{"compound": "HgCl2 (mercuric chloride)", "system": "two-dimensional crystal", "method": "GGA-PBEsol", "electron affinity (EA) [eV]": 4.99}
{"compound": "WMoS4", "system": "sheet", "method": "HSE", "electron affinity (EA) [eV]": 3.85}
{"compound": "SnSe2 (tin diselenide)", "system": "two-dimensional crystal, on the lattice of SnS2", "method": "GGA-PBEsol", "electron affinity (EA) [eV]": 4.99}
{"compound": "MoSe2 (molybdenum diselenide)", "system": "two-dimensional crystal", "method": "PBE0@PBE", "electron affinity (EA) [eV]": 3.05}
{"compound": "MoSeTe", "system": "two-dimensional crystal", "method": "HSE06@PBE", "remark": "doubtful", "electron affinity (EA) [eV]": 3.83}
{"compound": "GeAsSe", "system": "two-dimensional crystal, +2% biaxial strain in its plane", "method": "HSE06+D3(BJ)", "electron affinity (EA) [eV]": 3.63}
{"compound": "PbO (lead(II) oxide)", "system": "two-dimensional crystal, +1% biaxial strain in its plane", "method": "LDA", "electron affinity (EA) [eV]": 2.45}
{"compound": "ordered CrI0.5Br2.5", "system": "two-dimensional crystal, +2% biaxial strain in its plane", "method": "HSEsol", "remark": "doubtful", "electron affinity (EA) [eV]": 4.59}
{"compound": "Ga2In2SSe3", "system": "two-dimensional crystal", "method": "GGA-PBEsol", "remark": "doubtful", "electron affinity (EA) [eV]": 4.24}
{"compound": "ZrAsBr", "system": "sheet, +2.4% uniaxial strain in its plane, at right angles to a shortest lattice vector, other dimensions held", "method": "PW91", "remark": "doubtful", "electron affinity (EA) [eV]": 3.60}
{"compound": "WSSe", "system": "two-dimensional crystal", "method": "GGA-PBEsol", "electron affinity (EA) [eV]": 3.67}
{"compound": "ordered W0.5Mo0.5O3", "system": "two-dimensional crystal", "method": "r²SCAN", "remark": "doubtful", "electron affinity (EA) [eV]": 8.74}
{"compound": "GeSb2Te4 (GST124)", "system": "two-dimensional crystal", "method": "LDA", "remark": "doubtful", "electron affinity (EA) [eV]": 4.34}
{"compound": "KI (potassium iodide)", "system": "two-dimensional crystal", "method": "HSEsol", "electron affinity (EA) [eV]": 1.48}
{"compound": "ScTeI", "system": "two-dimensional crystal", "method": "PW91", "remark": "doubtful", "electron affinity (EA) [eV]": 4.51}
{"compound": "PbSe (lead selenide)", "system": "two-dimensional crystal, +1.2% biaxial strain in its plane", "method": "GGA-PBE", "electron affinity (EA) [eV]": 3.30}
{"compound": "GeSe", "system": "sheet, +0.75% biaxial strain in its plane", "method": "GGA-PBE", "electron affinity (EA) [eV]": 3.43}
{"compound": "Bi2Te2Se", "system": "two-dimensional crystal, +1% biaxial strain in its plane", "method": "HSE06@PBE", "remark": "doubtful", "electron affinity (EA) [eV]": 4.85}
{"compound": "GeBiInTe4", "system": "sheet, +1% biaxial strain in its plane", "method": "GGA-PBE", "remark": "doubtful", "electron affinity (EA) [eV]": 4.53}
{"compound": "ZrSSe", "system": "sheet", "method": "r²SCAN", "electron affinity (EA) [eV]": 5.17}
{"compound": "BiSbI6", "system": "two-dimensional crystal, +0.8% biaxial strain in its plane", "method": "HSE", "electron affinity (EA) [eV]": 3.77}
{"compound": "MnSb2F12", "system": "two-dimensional crystal, +1.5% uniaxial strain in its plane, at right angles to a shortest lattice vector, other dimensions held", "method": "HSE03", "electron affinity (EA) [eV]": 5.49}
{"compound": "ordered Ge0.5Sn0.5I2", "system": "two-dimensional crystal, +0.75% biaxial strain in its plane", "method": "GGA-PBE", "electron affinity (EA) [eV]": 4.04}
{"compound": "MoW2S3Se3", "system": "two-dimensional crystal, +2% biaxial strain in its plane", "method": "GGA-PBEsol", "remark": "doubtful", "electron affinity (EA) [eV]": 4.15}